First-principles data

crystal, symmetry, theory, result
Sc3ZrB8, P6/mmm, r²SCAN, mean Bader atomic volume of scandium 9.4 Å3; mean Bader atomic volume of zirconium 11.9 Å3; mean Bader atomic volume of boron 10.2 Å3
Zr6IrSe2, P-62m, r²SCAN, mean Bader atomic volume of zirconium 17.3 Å3; mean Bader atomic volume of iridium 27.2 Å3; mean Bader atomic volume of selenium 24.6 Å3
La4Fe2Sn5, P-1, r²SCAN, mean Bader atomic volume of lanthanum 25.6 Å3; mean Bader atomic volume of iron 16.8 Å3; mean Bader atomic volume of tin 33.0 Å3
LaCoZnGa2, P4/mmm, r²SCAN, mean Bader atomic volume of lanthanum 23.6 Å3; mean Bader atomic volume of cobalt 14.5 Å3; mean Bader atomic volume of zinc 17.8 Å3; mean Bader atomic volume of gallium 20.0 Å3
AgIn5Te4Se4, P-42m, r2SCAN+rVV10, mean Bader atomic volume of silver 25.0 Å3; mean Bader atomic volume of indium 22.7 Å3; mean Bader atomic volume of tellurium 41.1 Å3; mean Bader atomic volume of selenium 35.0 Å3
Ti2Ru4Ga3, P-3m1, r²SCAN, mean Bader atomic volume of titanium 9.1 Å3; mean Bader atomic volume of ruthenium 17.6 Å3; mean Bader atomic volume of gallium 12.6 Å3
Mg3Ga, I4/mmm, r²SCAN, mean Bader atomic volume of magnesium 10.7 Å3; mean Bader atomic volume of gallium 48.9 Å3
Sc2Pd2Si, C2/c, r²SCAN, mean Bader atomic volume of scandium 11.2 Å3; mean Bader atomic volume of palladium 21.6 Å3; mean Bader atomic volume of silicon 20.8 Å3
Mg5AgAl, C2/c, r²SCAN, mean Bader atomic volume of magnesium 11.0 Å3; mean Bader atomic volume of silver 43.4 Å3; mean Bader atomic volume of aluminum 44.4 Å3
CaRhGe2, Cmcm, r²SCAN, mean Bader atomic volume of calcium 14.1 Å3; mean Bader atomic volume of rhodium 21.8 Å3; mean Bader atomic volume of germanium 21.6 Å3
U3O8, Cmcm, r2SCAN+U, mean Bader atomic volume of uranium 15.1 Å3; mean Bader atomic volume of oxygen 15.6 Å3
Rb2GaPuBr6, P2_1/c, r2SCAN+U, mean Bader atomic volume of rubidium 30.2 Å3; mean Bader atomic volume of gallium 24.2 Å3; mean Bader atomic volume of plutonium 21.5 Å3; mean Bader atomic volume of bromine 43.5 Å3
CsAgPaSe4, P2_1/m, r2SCAN+rVV10, mean Bader atomic volume of cesium 36.5 Å3; mean Bader atomic volume of silver 20.0 Å3; mean Bader atomic volume of protactinium 19.9 Å3; mean Bader atomic volume of selenium 30.3 Å3
Hf2IrGa3, Cm, r²SCAN, mean Bader atomic volume of hafnium 14.4 Å3; mean Bader atomic volume of iridium 23.6 Å3; mean Bader atomic volume of gallium 16.4 Å3
PbNp(PO4)2, R-3, r2SCAN+U, mean Bader atomic volume of lead 21.2 Å3; mean Bader atomic volume of neptunium 16.4 Å3; mean Bader atomic volume of phosphorus 2.8 Å3; mean Bader atomic volume of oxygen 14.4 Å3
PbCu2GeS4, I-42m, r²SCAN, mean Bader atomic volume of lead 25.4 Å3; mean Bader atomic volume of copper 14.8 Å3; mean Bader atomic volume of germanium 13.1 Å3; mean Bader atomic volume of sulfur 24.9 Å3